According to GGA-PBEsol, a neutral H vacancy defect (VH) in KPO2H2 in C2/c, no. 15 (24-atom cell) (remark: doubtful) has a calculated width of the largest electronic gap close to EF of 2.162 eV.